O2* → 2 O* on Cp-precovered Ir(111) (1.9 Cp/nm²), slab cell with a surface area of 1.61 nm² | optB88-vdW//rev-vdW-DF2 (remark: the same calculation in rev-vdW-DF2 missed its lab check on clean surfaces' barriers; the layer has a lower arrangement that the search missed; the clean surface's cell may differ in width) | difference in gas-referenced transition-state energy between the covered and clean surfaces (covered − clean): -0.19 eV
dissociation of adsorbed Ti(CH3)Cl3 into Ti(CH2)Cl3* and H* on Al-terminated Al3Ti(110) bearing 7.1 CH3 per nm², slab cell with a surface area of 1.4 nm² | harmonic transition-state theory on optB88-vdW//rev-vdW-DF2 (remark: the same calculation in rev-vdW-DF2 missed its lab check on clean surfaces' barriers; the layer has a lower arrangement that the search missed; the layer rearranges into a higher form than its reference, and a lower one may exist; the search may have missed a lower arrangement of the layer; the layer is metastable; a lower path may have been missed; may be too fast, as any rise to the separated fragments isn't counted) | log₁₀ of the reaction probability per gas-surface collision at 300 °C, without blocking by the layer: -17.6